HSE gives monoclinic ordered Cd0.6Zn0.4Se0.8Te0.2 (Cm, No. 8) (at 6 GPa) a unit-cell edge length a of 21.43 Å, a b of 4.137 Å, a lattice parameter c of 5.900 Å, a ρ_calc of 6.013 g cm⁻³, an average distance from each atom to its closest neighbor of 2.473 Å and a minimum first-shell distance around Se of 2.400 Å.